amorphous InGaZnO4 with a low mass density of 5.53 g cm⁻³, Ga atom (neighbours O at 1.76, 1.77 and 1.80 Å; nearest metal Ga at 2.94 Å; 2.39 Å from the defect) at an O vacancy (charge +2; the missing O was bonded to 1 In, 1 Ga and 2 Zn; nearest metals Ga at 2.4 Å, In at 2.5 Å, Zn at 2.5 Å, Zn at 2.8 Å and Ga at 3.2 Å) / r2SCAN (remark: not checked against measurements; a learned potential made the glass; without the cell's charged background, about 0.2 eV higher per unit of positive charge; with the core hole its sign may differ) / Ga 1s binding energy shift in the initial-state approximation, relative to the Ga mean in the pristine film 1.03 eV / Ga 1s binding energy shift in the initial-state approximation, relative to the same atom without the defect 1.39 eV